DFT results

## dissociation of adsorbed SiH<sub>3</sub>Cl into adsorbed SiH<sub>2</sub>Cl and H on F-covered, Si-terminated tetragonal MoSi<sub>2</sub>(112) (14.5 F nm⁻²), simulation cell of 1.24 nm² in the surface plane
optB88-vdW//rev-vdW-DF2 results
remark: not checked against measurements; the surface itself rearranges; the layer rearranges into a higher form than its reference, and a lower one may exist; the layer has a lower arrangement that the search missed; may include a further rebuilding of the surface
reaction energy with each species adsorbed separately: 0.03 eV

## aqueous reaction H3PO4 + Si(OH)3(OSiF2(OSi(OH)3)) → SiF2(OSi(OH)3)(OP(O)(OH)2) + Si(OH)4, undissociated solutes at 1 mol L⁻¹ in pure water, no explicit solvent molecules
r²SCAN-D4/SMD//B3LYP-D4 results
remark: checked against only a few measurements
reaction free energy at 25 °C: 15.4 kJ/mol

## cerium-doped SnO<sub>2</sub> (space group P42/mnm) with 6.25% of the tin substituted (1.7×10²¹ dopant atoms/cm³), periodic dopants in charge state q = 0, undoped lattice parameters from r2SCAN, w/o SOC
TASK on r²SCAN geometries results
remark: not checked against measurements
calculated mean height above the valence band edge of the impurity band in the forbidden gap: 2.89 eV
calculated lower edge of the in-gap impurity band relative to the VBM: 2.73 eV
calculated in-gap impurity band maximum above the valence band edge: 2.99 eV
in-gap impurity band filling: 0.0 %
Ce site-projected character of the impurity band (IB) within the bandgap: 98 %
weight of the in-gap impurity band on the neighbors of Ce: 1 %

## InGaZnO4 (P2/m), F on O's site next to interstitial F, Ga and Zn ordered in rows, charge +2, spin 1, on the O site with 2 Ga and 2 Zn at a mean 1.99 Å, about C1 symmetry, nucleus: In with 6 O at 2.15 to 2.24 Å, 3.08 Å from the atom with the most spin
DD-PBE0 on HSE06 geometries results
remark: the defect's images may have set the spin's place
C<sub>Q</sub>(¹¹⁵In): 188 MHz
atomic spin population (Voronoi partitioning): -0.003 electrons

## amorphous mixed oxide of indium, gallium and zinc in the atomic proportions 1:3:2, O atom (bonded to 2 Ga and 2 Zn; 2.48 Å from the defect) (the higher in coupling of 2 such) at an O vacancy holding two H (charge 0; as two H on metals; the missing O was bonded to 1 Ga and 3 Zn; nearest metals Ga at 1.8 Å, Zn at 2.0 Å, Zn at 2.2 Å, Zn at 2.2 Å and Ga at 3.0 Å)
HSE06 on r²SCAN geometries results
remark: such values missed their lab check; a learned potential made the glass; the sign means little, as η is near 1
oxygen-17 quadrupolar coupling C_Q: -2.88 MHz

## the gas-phase reaction Ta(NtBu)(NEtMe)3 + NH3 → Ta(NtBu)(NH2)(NEtMe)2 + HNEtMe
transition-state theory on PBE0-D3(BJ) results
remark: not checked against measurements; the barrier from the reactants' complex may be much higher
lg(k′/s⁻¹) at 200 °C and 100 Pa coreactant partial pressure, pseudo-first-order: -1.3
lg(k′/s⁻¹) at 300 °C and 100 Pa coreactant partial pressure, pseudo-first-order: -0.7
lg(k′/s⁻¹) at 400 °C and 100 Pa coreactant partial pressure, pseudo-first-order: -0.3

## NH<sub>3</sub> on Cl/Rh(111) at an Cl precoverage of 4.0 atoms/nm², simulation cell of 1.01 nm² in the surface plane
optB88-vdW//rev-vdW-DF2 results
remark: the same calculation in rev-vdW-DF2 missed its lab check on clean surfaces
E<sub>ads</sub> (negative if bound): -1.18 eV
change in adsorption energy relative to the clean surface (positive = weaker binding): -0.05 eV

## clean TiN (100) facet, reaction MeSH → CH3S* + H* (by C-H scission, with the H going to the surface's N; MeSH = methanethiol), lateral cell area: 1.16 nm²
r²SCAN+rVV10 results
bond distance of the new H-N bond in the final state: 1.02 Å

## isolated neutral W–Tl atom pair, different orbitals for different spins, lowest state found
scalar-relativistic r²SCAN results
number of unpaired electrons (n<sub>α</sub> − n<sub>β</sub>) at r = 2.6 Å: 5

## amorphous mixed oxide of indium, gallium and zinc in the atomic proportions 3:1:2, Zn atom (bonded to 5 O; 3.64 Å from the defect) at an O vacancy holding one H (charge +1; as H on metal; the missing O was bonded to 4 In; nearest metals In at 2.1 Å, In at 2.3 Å, In at 2.3 Å, In at 2.5 Å and Ga at 3.5 Å)
r²SCAN results
remark: such values missed their lab check; a learned potential made the glass
⁶⁷Zn quadrupole coupling constant (C_Q): 21.1 MHz
EFG tensor asymmetry: 0.60

## surface reaction H<sub>2</sub>O* + Cl* → HCl* + OH* on the Si-terminated (111) surface of C54 TiSi<sub>2</sub>
optB88-vdW//rev-vdW-DF2 results
remark: not checked against measurements
reaction energy with each species adsorbed separately: 0.25 eV

## interstitial Mo in amorphous Ru<sub>70</sub>Ta<sub>30</sub>, starting positions at the largest voids, after relaxation, mean over sites
RPBE on r²SCAN geometries results
remark: not checked against measurements; a learned potential made the glass; a lower path may be missing
solution energy at the saddle point of the lowest-barrier hop, relative to bulk Mo: 2.07 eV

## bare Cu2O(111), ordered monolayer of the alcohol C4H10O (R-OH → RO* + H*, R = butyl, H* on a surface anion), 3.23 molecules per nm², 1 per cell
rev-vdW-DF2 results
remark: this kind of calculation missed its lab check; such tilts were far too large; a non-stoichiometric surface may be more stable; protons moved, so the layer isn't quite the equation's product; includes a rearrangement of the surface
polar angle of the tail axis measured from the substrate normal: 63 °

## the gas-phase reaction [ZnH(NEtMe)]2 → 2 ZnH(NEtMe)
CCSD(T)//PBE0-D3(BJ) results
remark: not checked against measurements
ΔH<sub>diss</sub>(298 K): 165.6 kJ/mol

## the intermediate in the aqueous oxidation of the Si-Si bond of SiH2(OH)-SiH2SiH3 (a cluster model of silicon) by H2O2, 3 further explicit waters, etchant at 1 mol/L, multistep oxidation; at this point: adduct
B3LYP-D4/C-PCM results
silicon–silicon separation along the bond to the leaving group: 2.364 Å

## GaCl<sub>3</sub> on Ru(0001) with one hcp-hollow O per four surface Ru atoms in a (2×2) arrangement, coverage 0.99 per nm², reacted: split into GaCl (on Ru) and 2 × Cl (on Ru), 2 Ga-Cl bonds opened
r²SCAN+rVV10 results
remark: not checked against measurements; counts from the monomer, though the vapour can be largely dimers; other products may be lower
energy of reactive adsorption from the gas phase, negative for exothermic adsorption: -2.76 eV

## rutile TiO<sub>2</sub> supercell (8 formula units) with 1 Zn substituting for Ti and 2 F for O, lowest arrangement found, stress-free, space group C2/m, the ideal rutile cell's axes a ≤ b, single domain at 0 K and fixed strain
LDA results
remark: the same calculation in r2SCAN+rVV10 missed its lab check; undoped rutile TiO2 comes out much too soft
smallest eigenvalue of the static dielectric tensor: 44.6
middle eigenvalue of the static dielectric tensor: 96.6
largest principal static dielectric constant: 124

## the gas-phase reaction AlI → Al + I
a collision-limit estimate on r²SCAN-D4//PBE0-D3(BJ) with Lindemann falloff results
remark: not checked against measurements
log10 of an upper bound on the rate constant in s⁻¹ at 300 °C, in 100 Pa of N<sub>2</sub>: -24.9

## wurtzite GaN (P63mc), As on N's site next to interstitial H, charge -1, Cs symmetry, local vibrational mode: the 3rd highest of 3
HSE06 at r²SCAN's lattice results
mode frequency (harmonic): 1212 cm-1

## Ta<sub>45</sub>Al<sub>30</sub>C<sub>25</sub> as a non-crystalline solid, structure obtained by quenching the liquid
PBEsol results
remark: some light atoms bonded to each other; a learned potential made the glass
typical distance from C to the nearest atom of the same element: 2.95 Å
typical nearest-neighbour distance from C to Al: 2.11 Å
typical nearest-neighbour distance from C to Ta: 2.13 Å
typical distance from Al to the nearest atom of the same element: 2.68 Å
typical nearest-neighbour distance from Al to Ta: 2.71 Å
typical distance from Ta to the nearest atom of the same element: 2.86 Å

## Ti-substituted Pca2₁ ZrO<sub>2</sub>, 3.12% of cation sites, cell and ions relaxed to zero stress, single Zr<sub>31</sub>TiO<sub>64</sub> SQS cell, single-domain state, 1 along the long axis, 3 along P measured from the fluorite phase
PBEsol results
remark: not checked against measurements
piezoelectric tensor component e<sub>33</sub>: -1.73 C m⁻²
piezoelectric tensor component e<sub>31</sub>: -2.03 C m⁻²
piezoelectric tensor component e<sub>32</sub>: -2.05 C m⁻²
piezoelectric tensor component e<sub>15</sub>: -0.37 C m⁻²
piezoelectric tensor component e<sub>24</sub>: 0.77 C m⁻²

## WF<sub>6</sub> on the fully Si–OH terminated 4H-SiC(0001) surface, coverage 1.02 × 10¹⁴ cm⁻², molecular state
ωB97M-V//r²SCAN+rVV10 results
remark: not checked against measurements; an idealized termination
adsorption energy E<sub>ads</sub> (negative = exothermic): -0.30 eV

## gaseous SiBr4, name: silicon tetrabromide
CCSD(T)//ωB97X-D3(BJ) results
IP_vert: 10.81 eV
adiabatic ionization energy: 10.40 eV

## InN, oxygen substituting for nitrogen, charge state +1
r²SCAN + T-matrix results
remark: not checked against measurements; the defect's scattering is probably a little low; a weak resonance can come from the cell's size
phonon frequency at the scattering resonance: 5.5 THz

## beta-Si<sub>3</sub>N<sub>4</sub>, vacancy-hydrogen pair (Va<sub>N</sub>–H<sub>i</sub>), charge -1, spin 1/2, on the N site with 3 Si at a mean 1.74 Å, about C1 symmetry, nucleus: Si with 4 N at 1.71 to 1.74 Å, 5.48 Å from the atom with the most spin
PBEsol on HSE06 geometries results
remark: this charge is never the stable one; the isotropic part lacks core polarization
²⁹Si isotropic hyperfine coupling constant: -41.3 MHz
axial spin-dipolar term b of the ²⁹Si A-tensor (A∥ = a<sub>iso</sub> + 2b): -2.09 MHz

## diamond-cubic Ge (Fd-3m), As on Ge's site next to N on Ge's site, at the measured lattice, charge 0, atom: N with 3 Ge at 1.94 to 1.95 Å, part of the defect
HSE06 ΔSCF on r²SCAN geometries results
remark: such values missed their lab check; one k-point can split like atoms by about 0.3 eV
N 1s core-level binding energy shift relative to substitutional N on the Ge site in charge state -1: 0.30 eV

## monoclinic HfZrO<sub>4</sub> (Pc), fluorine substituting for oxygen, polar orthorhombic phase, Hf and Zr in alternate (001) planes, charge 0, spin 1/2, on the O site with 1 Hf and 2 Zr at a mean 2.11 Å, about C1 symmetry, nucleus: F with 2 Zr at 2.20 to 2.30 Å, 1 Hf at 2.23 Å and 1 O at 2.47 Å, part of the defect, 2.2 Å from the atom with the most spin
r²SCAN on HSE06 geometries results
atomic spin population (Voronoi partitioning): 0.015 electrons

## S at the Σ9 (111)/(-1-15)[1-10] asymmetric tilt grain boundary in fcc Cu, replacing Cu, 3.01 solute atoms per nm²
r²SCAN results
remark: a lower structure may exist
min. S-Cu interatomic distance, d<sub>min</sub>: 2.41 Å
shortest S–S interatomic distance: 2.53 Å
Bader charge of the S solute: -0.62 e
additional expansion perpendicular to the boundary plane vs. the clean boundary: 0.12 Å

## the gas-phase dissociative electron attachment e⁻ + EtCHO → CH2CH2CHO⁻ + H, parent molecule: propanal
B2GP-PLYP-D3(BJ)//ωB97X-D3(BJ) results
remark: not checked against measurements
thermochemical threshold at 0 K: 3.61 eV

## adsorbed ScI on Al/Sc-terminated Al<sub>3</sub>Sc(111)
rev-vdW-DF2 results
shortest Sc–Al bond length between adsorbate and surface: 2.73 Å
shortest adsorbate-surface Sc-Sc bond length: 3.57 Å
shortest I–Sc bond length between adsorbate and surface: 3.07 Å
Sc–I bond length in the adsorbate: 2.78 Å

## gas-phase ligand exchange between Rh(CH<sub>2</sub>CHCH<sub>2</sub>)<sub>3</sub> and SiCl<sub>4</sub> to form Rh(CH<sub>2</sub>CHCH<sub>2</sub>)<sub>2</sub>Cl and SiCl<sub>3</sub>CH<sub>2</sub>CHCH<sub>2</sub>
transition-state theory with Eckart tunneling on ωB97M-V//ωB97X-D3(BJ) results
remark: not checked against measurements; part of the path wasn't followed, so the barrier may be higher
log₁₀[k<sub>∞</sub>(100 °C)/(cm³ molec⁻¹ s⁻¹)]: -30.8
log₁₀[k<sub>∞</sub>(200 °C)/(cm³ molec⁻¹ s⁻¹)]: -27.6
log₁₀[k<sub>∞</sub>(300 °C)/(cm³ molec⁻¹ s⁻¹)]: -25.5
log₁₀[k<sub>∞</sub>(400 °C)/(cm³ molec⁻¹ s⁻¹)]: -24.0

## Ni3B (Pnma), r2SCAN structure, axes c < a < b
PBEsol results
⟨v<sub>F</sub>⟩: 2.63 ×10⁵ m/s